Calculated properties

LDA predicts that Ba$_2$PN$_3$ (001) (P-1, #2) (thickness t = 12.5 Å) has an E$_{vac}$ − E$_{CBM}$ of 1.15 eV.
PBEsol gives the (100) surface of Sr2TiO3F2 (P4/nmm) (3.8 Å film) an E$_{vac}$ − E$_{CBM}$ of 2.19 eV.